crystal, space group, case, theory, remark, result
orthorhombic MgAl₂O₄, "Cmcm, no. 63", "Cd on the Mg site (Cd_Mg), 1 in 6", r2SCAN+rVV10, doubtful: it includes the strain energy of another functional's geometry, substitutional energy 4.4 eV
orthorhombic HfTiS₄, "Imma, no. 74", -, MACE-MPA-0 (machine-learned potential), -, isotropic shear modulus μ (Hill approximation) 28.61 GPa; VRH Young's modulus 71.96 GPa; frequency of the highest optical mode at Γ in the computed cell 333.7 1/cm; Hill-averaged Poisson ratio 0.258; v_L (polycrystal) 4.403 km s⁻¹; transverse acoustic velocity v_T in polycrystalline form 2.516 km s⁻¹